DFT results

Se2 W1, struck W lattice atom, 2H phase, Se coordination 6, 150 atoms, 0 K, r2SCAN+rVV10 a and c, recoil ~3° from the direction of one bond, toward the neighbour, 3° from the nearest bond, polar angle 131° from c, impact parameter 0.1 Å relative to the Se atom 2.5 Å ahead, one trajectory, recoil energy 17.2 eV / DFT-r2SCAN (remark: not checked against measurements) / excess energy of the relaxed damaged cell over the undamaged cell 6.74 eV
O2 Si1, struck Si lattice atom, α-quartz phase, one run, 32.6 eV primary knock-on atom with 4 bonds to O, 180 atoms, T = 0 K, initial velocity along [-0.41 0.18 0.24 -1] at 51° to one of its bond vectors, aimed 1.2 Å off the O atom 1.1 Å ahead / HSE06 on r2SCAN geometries (remark: not checked against measurements) / excess energy of the relaxed damaged cell over the undamaged cell 9.93 eV
GaP (F-43m), recoiling Ga atom, bonded to 4 P, 144-atom cell at 0 K, kicked along [0.27 -0.77 1], 48° from pointing at a bonded neighbour, on a line that passes 0.9 Å from the Ga atom 3.8 Å ahead, one trajectory after a recoil of 13.1 eV / RPBE on r2SCAN geometries (remark: not checked against measurements) / excess energy of the relaxed damaged cell over the undamaged cell 5.65 eV
Al1 As1 (F4̄3m), struck As lattice atom, single 29.7 eV recoil along [-0.2 -1 -0.57] in a 144-atom cell at 0 K, 4-fold Al coordination, launched 29° from the vector to a bonded neighbour, initial line of flight passing 1.2 Å from the Al atom 2.1 Å ahead / RPBE on r2SCAN geometries (remark: not checked against measurements) / excess energy of the relaxed damaged cell over the undamaged cell 9.97 eV